Computed values

(1 1 0)-oriented RuCuAl2 surface [P4/mmm], film thickness 8.6 Å / LDA (remark: doubtful: it includes the strain energy of another functional's geometry) / surface energy per unit area: 2.13 J m-2
NaYSe2 [R-3m] / SevenNet-0 (machine-learned potential) / volume per atom: 26.1 Å^3/atom
titanium dioxide(B), (1 1 0)-oriented surface, film thickness 3.6 Å / RPBE / electron affinity χ: 4.03 eV [experiment: TiO2 (phase not stated): electron affinity = 4.8 eV (single crystal, (110) face, derived from measured work function minus bulk Fermi level depth, UPS and conductivity)]
Hf3SnO8 [Immm], Al dopant on a Hf site (site 1 of 2), on 1 of 6 sublattice sites / vdW-DF-cx / energy of substitution: 4.68 eV